Computed values

When Li4Sc3USe8 (R-3m, no. 166) is calculated with r2SCAN, the avg. Bader vol. (Li) is 4.0 Å3, the avg. Bader vol. (Sc) is 11.0 Å3, the avg. Bader vol. (U) is 20.9 Å3 and the avg. Bader vol. (Se) is 34.5 Å3.

We ran r2SCAN+rVV10 on AgAuF5 (C2/c, no. 15) and found that its avg. Bader vol. (Ag) is 15.2 Å3, its avg. Bader vol. (Au) is 17.1 Å3 and its avg. Bader vol. (F) is 12.1 Å3.

We ran r2SCAN+U on Tl2PuBr6 (P2_1/c, no. 14) and found that its avg. Bader vol. (Tl) is 32.6 Å3, its avg. Bader vol. (Pu) is 19.1 Å3 and its avg. Bader vol. (Br) is 39.8 Å3.

When Cu2ZnO4 (R3m, no. 160) is calculated with r2SCAN, the avg. Bader vol. (Cu) is 8.3 Å3, the avg. Bader vol. (Zn) is 9.2 Å3 and the avg. Bader vol. (O) is 11.3 Å3.

We ran r2SCAN on NaHS3 (P2_1, no. 4) and found that its avg. Bader vol. (Na) is 10.0 Å3, its avg. Bader vol. (H) is 4.5 Å3 and its avg. Bader vol. (S) is 28.0 Å3.

When C8H16N2O3 (P-1, no. 2) is calculated with r2SCAN+rVV10, the avg. Bader vol. (C) is 7.6 Å3, the avg. Bader vol. (H) is 5.3 Å3, the avg. Bader vol. (O) is 18.0 Å3 and the avg. Bader vol. (N) is 13.2 Å3.

We ran r2SCAN on BaHfCuAs3 (Cmcm, no. 63) and found that its avg. Bader vol. (Ba) is 28.2 Å3, its avg. Bader vol. (Hf) is 14.3 Å3, its avg. Bader vol. (Cu) is 13.6 Å3 and its avg. Bader vol. (As) is 29.4 Å3.

When YAlTe3 (Ama2, no. 40) is calculated with r2SCAN+rVV10, the avg. Bader vol. (Y) is 16.4 Å3, the avg. Bader vol. (Al) is 8.8 Å3 and the avg. Bader vol. (Te) is 49.8 Å3.

We ran r2SCAN on FeZr6N4 (Cmcm, no. 63) and found that its avg. Bader vol. (Fe) is 22.2 Å3, its avg. Bader vol. (Zr) is 13.4 Å3 and its avg. Bader vol. (N) is 12.8 Å3.

We ran r2SCAN+rVV10 on Na2LiTaSe4 (P-42m, no. 111) and found that its avg. Bader vol. (Na) is 11.2 Å3, its avg. Bader vol. (Li) is 3.9 Å3, its avg. Bader vol. (Ta) is 16.3 Å3 and its avg. Bader vol. (Se) is 47.4 Å3.

We ran r2SCAN on MgHf4S8 (C2/m, no. 12) and found that its avg. Bader vol. (Mg) is 5.8 Å3, its avg. Bader vol. (Hf) is 12.5 Å3 and its avg. Bader vol. (S) is 27.8 Å3.

When Tc2O3F2 (P-1, no. 2) is calculated with r2SCAN, the avg. Bader vol. (Tc) is 10.5 Å3, the avg. Bader vol. (O) is 11.8 Å3 and the avg. Bader vol. (F) is 12.6 Å3.

When Ca2CuRuO6 (C2, no. 5) is calculated with r2SCAN+U, the avg. Bader vol. (Ca) is 11.4 Å3, the avg. Bader vol. (Cu) is 7.8 Å3, the avg. Bader vol. (Ru) is 9.4 Å3 and the avg. Bader vol. (O) is 11.9 Å3.

We ran r2SCAN on Ba3Ag3Zn8 (Immm, no. 71) and found that its avg. Bader vol. (Ba) is 29.6 Å3, its avg. Bader vol. (Ag) is 25.3 Å3 and its avg. Bader vol. (Zn) is 20.8 Å3.

We ran r2SCAN on VIrZn2 (F-43m, no. 216) and found that its avg. Bader vol. (V) is 9.8 Å3, its avg. Bader vol. (Ir) is 21.1 Å3 and its avg. Bader vol. (Zn) is 11.6 Å3.

When Tl2CdZnBr6 (P1) is calculated with r2SCAN+rVV10, the avg. Bader vol. (Tl) is 32.3 Å3, the avg. Bader vol. (Cd) is 18.9 Å3, the avg. Bader vol. (Zn) is 13.4 Å3 and the avg. Bader vol. (Br) is 36.5 Å3.

We ran r2SCAN+U on KNp(AsO4)2 (C2/m, no. 12) and found that its avg. Bader vol. (K) is 21.3 Å3, its avg. Bader vol. (Np) is 15.2 Å3, its avg. Bader vol. (As) is 8.4 Å3 and its avg. Bader vol. (O) is 18.0 Å3.

When C8H10Cl2O4Pb2 (P21/c) is calculated with r2SCAN+rVV10, the avg. Bader vol. (Pb) is 21.2 Å3, the avg. Bader vol. (H) is 6.7 Å3, the avg. Bader vol. (C) is 7.0 Å3, the avg. Bader vol. (O) is 14.5 Å3 and the avg. Bader vol. (Cl) is 28.7 Å3.

We ran r2SCAN+rVV10 on AgBi2Se3Cl (P2_1/m, no. 11) and found that its avg. Bader vol. (Ag) is 18.5 Å3, its avg. Bader vol. (Bi) is 24.0 Å3, its avg. Bader vol. (Se) is 27.8 Å3 and its avg. Bader vol. (Cl) is 28.2 Å3.

We ran r2SCAN on Pt3Al2 (P-3m1, no. 164) and found that its avg. Bader vol. (Pt) is 22.9 Å3 and its avg. Bader vol. (Al) is 4.5 Å3.

When chromium diarsenide (C2/m, no. 12) is calculated with r2SCAN, the avg. Bader vol. (Cr) is 10.5 Å3 and the avg. Bader vol. (As) is 19.5 Å3.

We ran r2SCAN on SrPd2 (P6_3/mmc, no. 194) and found that its avg. Bader vol. (Sr) is 17.8 Å3 and its avg. Bader vol. (Pd) is 21.5 Å3.

We ran r2SCAN on CoNi2 (P2_1/m, no. 11) and found that its avg. Bader vol. (Co) is 10.4 Å3 and its avg. Bader vol. (Ni) is 10.6 Å3.

When CaCuSn2 (P2_1/m, no. 11) is calculated with r2SCAN, the avg. Bader vol. (Ca) is 15.5 Å3, the avg. Bader vol. (Cu) is 18.6 Å3 and the avg. Bader vol. (Sn) is 30.8 Å3.